| Compound | Space group | Case | Functional | Magnetic moment per atom [Bohr magnetons per atom] |
|---|---|---|---|---|
| Mn3HgTe4 | P1, no. 1 | +3% uniaxial strain along [010] | r2SCAN | 0.00 |
| Eu2O2Se | P-3m1, no. 164 | -3% uniaxial strain along [11-20] | r2SCAN | 2.41 |